First-principles data

- monoclinic PtSe₂O₅ in C2/c, calculated at 600 K: r2SCAN+rVV10 median speed of the phonons responsible for heat conduction along the hardest heat-flow direction 1.3 km/s, median relaxation time τ of the heat carriers in the most thermally resistive direction 11 ps
- orthorhombic selenium(IV) oxide (SeO₂) in P2₁2₁2₁, calculated at 300 K: r2SCAN+rVV10 median speed of the phonons responsible for heat conduction along the hardest heat-flow direction 1.7 km/s, median relaxation time τ of the heat carriers in the most thermally resistive direction 7.7 ps
- orthorhombic SbO(AsO₄) in P2₁2₁2₁, calculated at 600 K: DFT (r2SCAN) median group velocity of heat-carrying phonons along the direction of highest thermal conductivity 2.4 km/s, median phonon lifetime (heat-carrying modes, κ_max direction) 7.4 ps
- hexagonal WMo₃Se₈ in P6̄m2, calculated at 300 K: r2SCAN+rVV10 median speed of the phonons responsible for heat conduction along the hardest heat-flow direction 1.4 km/s, median relaxation time τ of the heat carriers in the most thermally resistive direction 140 ps